Task: estimate the r2SCAN+D3(BJ)-ATM+SOC result for Pd substituting for Cu in Pt2CuZn (space group P4/mmm) (1 in 8).
Answer: ΔE_sub 0.4 eV

Task: estimate the DFT (PBEsol) result for orthorhombic Sc3Ni3LiZn2Al3 (space group Imm2, No. 44).
Answer: bulk modulus K 111 GPa

Q: What does r2SCAN meta-GGA give for a zinc substitutional on gallium in a sheet of RhGaSe3 (1 out of 4) (remark: doubtful: the moment doesn't fit the electron count, so bands are partly filled on this k-mesh)?
A: The cell spin magnetic moment is 0.777 μ_B and the maximum site-projected spin moment is 0.096 μ_B.

Q: What does MS-B86bl give for a neutral vacancy on the arsenic sublattice in monoclinic As2Te5 (space group C2/m, No. 12) (35-atom host supercell, As-rich regime) (remark: doubtful: it includes the strain energy of another functional's geometry)?
A: The formation enthalpy is 0.8 eV.

Q: What does r2SCAN meta-GGA give for the (100) facet of monoclinic In3P2As (space group C2, No. 5) (12.6 Å thick layer)?
A: The γ_surf is 0.7 J/m².

Q: What does rev-vdW-DF2 give for a germanium substitutional on selenium in stannite-type copper cadmium tin selenide (1 out of 16) (remark: doubtful: it includes the strain energy of another functional's geometry)?
A: The ΔE_sub is 1.8 eV.

Task: estimate the HSE06 hybrid DFT result for the (100) facet of orthorhombic LaCuS2 (space group Pnma, No. 62) (14.3 Å thick layer).
Answer: calculated lowest direct bandgap 2.838 eV

Q: What does Stillinger-Weber (force field) give for rhombohedral ordered Cd0.6Zn0.4S0.4Se0.6 (space group R3m, No. 160)?
A: The bulk modulus K is 66 GPa.

Q: What does HSE06 hybrid DFT give for monoclinic ordered Ca2AsBr0.25Cl0.25I0.5 (space group P2/m, No. 10)?
A: The Ca4As2BrI–Ca4As2ClI mixing energy (R-3m endmembers as reference) is 1.145 meV/atom.

Task: estimate the HSE06 hybrid DFT result for YSc2In3Te6 (space group C2/m) (remark: doubtful: it includes the strain energy of another functional's geometry).
Answer: ΔE_f -1.1 eV/atom

Task: estimate the r2SCAN meta-GGA result for a neutral Pd vacancy in PtPd2Cu9 (space group P4/mmm) (48-atom cell).
Answer: electronic DOS in a window of about ±0.4 eV centered on the Fermi energy 0.365 states/eV per atom

Task: estimate the r2SCAN+SOC result for the (001) surface of ScPtIn2 (space group Cmcm) (7.6 Å film).
Answer: electronic DOS in a window of about ±0.2 eV centered on the Fermi energy 0.586 states/eV per atom